Simulation summary

compound & space group & case & theory & remark & apparent Hall density at T = 295 K based on the magnitude of the average RH [×10²² cm⁻³] & carrier Hall mobility normalised to a mean free path of 1 nm at 295 K [cm²/Vs] \\
\hline
MgCu₂ & #227 & r2SCAN structure & HSE06 + Boltzmann transport with a constant mean free path & the same calculation in r2SCAN missed its lab check & 5.31 & 1.52 \\
Nb₇B₆C₃ & #65 & r2SCAN structure, axes a < c < b & r²SCAN + Boltzmann transport with a constant mean free path & this method missed its lab check; so anisotropic that a polycrystal's value can lie far from the mean & 1.18 & 2.14 \\
Ni3ZnB2 & C2/m & r2SCAN structure, axes b < c < a & LAK + Boltzmann transport with a constant mean free path & the same calculation in r2SCAN missed its lab check & 23.9 & 0.176 \\
LaNiSn₂ & #63 & r2SCAN structure, axes a < c < b & PBEsol + Boltzmann transport with a constant mean free path & the same calculation in r2SCAN missed its lab check & 2.12 & 1.63 \\
HgTl & Pm-3m & r2SCAN structure & PBEsol + Boltzmann transport with a constant mean free path & the same calculation in r2SCAN missed its lab check & 2.28 & 3.04 \\
YNi₂B₂C & #139 & r2SCAN structure & LAK + Boltzmann transport with a constant mean free path & the same calculation in r2SCAN missed its lab check & 2.40 & 2.62 \\
YRh₃Si₂ & #74 & r2SCAN structure, axes c < a < b & r²SCAN + spin-orbit coupling + Boltzmann transport with a constant mean free path & the same calculation in r2SCAN missed its lab check; so anisotropic that a polycrystal's value can lie far from the mean & 0.370 & 4.50 \\
Cs5Hg19 & I4/m & r2SCAN structure & LAK + Boltzmann transport with a constant mean free path & the same calculation in r2SCAN missed its lab check & 0.292 & 4.90 \\
LaNiZn & #189 & r2SCAN structure & HSE06 + Boltzmann transport with a constant mean free path & the same calculation in r2SCAN missed its lab check & 11.5 & 0.345 \\
LaMg₂Cu₉ & #194 & r2SCAN structure & r²SCAN + spin-orbit coupling + Boltzmann transport with a constant mean free path & the same calculation in r2SCAN missed its lab check & 4.31 & 0.849 \\
Nb5Pt3O & P63/mcm & r2SCAN structure & PBEsol + Boltzmann transport with a constant mean free path & the same calculation in r2SCAN missed its lab check; the mean Hall coefficient's sign depends on the scattering that is assumed; may not be converged; so anisotropic that a polycrystal's value can lie far from the mean & 1.02 & 3.36 \\
Na3Hg2 & P42/mnm & r2SCAN structure & LAK + Boltzmann transport with a constant mean free path & the same calculation in r2SCAN missed its lab check; so anisotropic that a polycrystal's value can lie far from the mean & 1.96 & 1.24 \\
PbPt₂O₄ & #2 & r2SCAN structure, axes a < b < c & HSE06 + Boltzmann transport with a constant mean free path & the same calculation in r2SCAN missed its lab check; so anisotropic that a polycrystal's value can lie far from the mean & 6.13 & 0.328 \\
YVB4 & Pbam & r2SCAN structure, axes c < a < b & HSE06 + Boltzmann transport with a constant mean free path & the same calculation in r2SCAN missed its lab check; so anisotropic that a polycrystal's value can lie far from the mean & 0.887 & 1.44 \\
La7Ir3 & P63mc & r2SCAN structure & r²SCAN + spin-orbit coupling + Boltzmann transport with a constant mean free path & the same calculation in r2SCAN missed its lab check & 3.11 & 0.598 \\
ScBe₅ & #191 & r2SCAN structure & HSE06 + Boltzmann transport with a constant mean free path & the same calculation in r2SCAN missed its lab check & 3.70 & 1.43 \\
Ni₄Au₂Si₇ & #12 & r2SCAN structure, axes b < c < a & HSE06 + Boltzmann transport with a constant mean free path & the same calculation in r2SCAN missed its lab check; so anisotropic that a polycrystal's value can lie far from the mean & 0.747 & 3.38 \\
L12 VRh₃ & - & r2SCAN structure & r²SCAN + Boltzmann transport with a constant mean free path & this method missed its lab check; the bands' parts of the mean Hall coefficient nearly cancel, so unequal scattering could change even its sign & 9.18 & 0.733 \\
TlS & #166 & r2SCAN structure & PBEsol + Boltzmann transport with a constant mean free path & the same calculation in r2SCAN missed its lab check; without dispersion, so weakly bound layers or chains may lie too far apart; it has a gap, or nearly one, in some functional, so may be no metal; so anisotropic that a polycrystal's value can lie far from the mean & 0.133 & 3.62 \\
Y₃Ru & #62 & r2SCAN structure, axes c < a < b & r²SCAN + spin-orbit coupling + Boltzmann transport with a constant mean free path & the same calculation in r2SCAN missed its lab check & 1.97 & 0.857 \\
Sc₃GaC & #221 & r2SCAN structure & LAK + Boltzmann transport with a constant mean free path & the same calculation in r2SCAN missed its lab check; its Fermi surface is small, so slight doping could change this greatly & 0.0482 & 6.60 \\
TaCoB₂ & #62 & r2SCAN structure, axes b < a < c & LAK + Boltzmann transport with a constant mean free path & the same calculation in r2SCAN missed its lab check & 0.963 & 2.10 \\
L12 ScPd3 & Pm-3m & r2SCAN structure & r²SCAN + spin-orbit coupling + Boltzmann transport with a constant mean free path & the same calculation in r2SCAN missed its lab check & 2.38 & 2.16 \\
Pt₅AlP & #123 & r2SCAN structure & LAK + Boltzmann transport with a constant mean free path & the same calculation in r2SCAN missed its lab check & 0.800 & 2.01 \\